DFT results

Task: estimate the r2SCAN result for In4NPSb2 in R3m, rhombohedral (ε_biax = -1.5% in the (0001) plane).
Answer: density of states within about 0.2 eV of the Fermi level 0.152 states/eV per atom, energy relative to the unstrained cell 4.083 meV/atom and mean in-plane stress, positive in tension -1.496 GPa

Q: What does MS2 give for the La-Ga compound LaGa2 in P6/mmm, hexagonal (+2% axial strain in the [1-100] direction)?
A: The density of states within about 0.2 eV of the Fermi level is 0.530 states/eV per atom, the mean Fermi velocity is 4.820 10⁵ m/s, the energy relative to the unstrained cell is 4.192 meV/atom and the uniaxial stress, positive in tension is 2.841 GPa.